At the DFT-r2SCAN level, an O atom (bonded to 3 Ga; 3.05 Å from the defect) at an O vacancy (charge 0; the missing O was bonded to 1 In and 2 Ga; nearest metals Ga at 1.2 Å, In at 2.2 Å, Ga at 2.6 Å, Ga at 2.8 Å and Ga at 3.5 Å) in amorphous indium gallium oxide with an atomic In:Ga ratio of 1:2 (remark: such values missed their lab check; a learned potential made the glass) shows a ¹⁷O NMR quadrupolar coupling parameter C_Q of 5.69 MHz and an electric field gradient asymmetry parameter of 0.19.